{"formula": "Mg substituting for Ru at the Σ3 (111)[1-10] symmetric tilt grain boundary in RuAl with the CsCl structure", "case": "solute coverage of one atom per 0.62 nm²", "xc": "r²SCAN", "remark": "not checked against measurements", "E_seg at the most stable segregation site, relative to a substitutional site in bulk RuAl (negative if bound) [eV]": -0.09}